First-principles data

We ran r2SCAN+rVV10 on PrMg(100) on ZnGa2Te4(100) (remark: this method failed a lab check: work of separation) and found that its work of separation W_sep is 2.29 J/m^2. We ran r2SCAN+rVV10 with HSE06 band edges on an InSb(111)A/RuAl2(001) junction and found that its VBO (film − the substrate) is -0.34 eV and its CBO (film − the substrate) is -0.85 eV. We ran r2SCAN+rVV10 on the CoAl(110)/B-terminated aluminium diboride-type AlB2(10−14) interface and found that its work of separation W_sep is 3.25 J/m^2, its metal–substrate work of adhesion Wa (not exceeding 2σ_metal) is 3.25 J/m^2, its Young contact angle θY is 78 ° and its interfacial separation is 1.52 Å. We ran r2SCAN+rVV10 on Ni2Si(001) on Ca2Sn(100) and found that its shortest nearest-neighbour distance across the interface is 2.47 Å and its interface dipole barrier is 2.43 eV. We ran r2SCAN+rVV10 with HSE06 band edges on WSSe monolayer (S side down) contacted by RuO2(110) (remark: this method failed a lab check: a barrier's change between two contacts, against spectra) and found that its electron barrier height is 1.384 eV and its hole barrier height is 0.546 eV. We ran r2SCAN with HSE06 band edges on the CaF2/Si(111) insulator-semiconductor interface (remark: doubtful; this method failed its lab check) and found that its valence band offset (barrier for holes) is 6.94 eV. When the Sn(100)/TiSi2(001) (C49 type) interface is calculated with r2SCAN+rVV10, the work of separation W_sep is 1.42 J/m^2, the metal–substrate work of adhesion Wa (not exceeding 2σ_metal) is 1.19 J/m^2, the Young contact angle θY is 0 ° and the interfacial separation is 2.20 Å. We ran HSE06 + SOC on the junction between In0.1875Al0.0625Ga0.75As0.4375P0.5625 and Ge grown on Ge(110) (remark: this method failed a lab check: barrier for electrons) and found that its CBO (second layer − the first layer) is -0.156 eV.